## scandium aluminum silicide (Sc2AlSi2) (space group Immm, #71)
RPA@r²SCAN results
formation enthalpy: -0.67 eV atom⁻¹

## strontium vanadium fluoride (SrVF6) (space group Fm-3m, #225)
LDA results
net magnetic moment μ: 0.12 μ_B/atom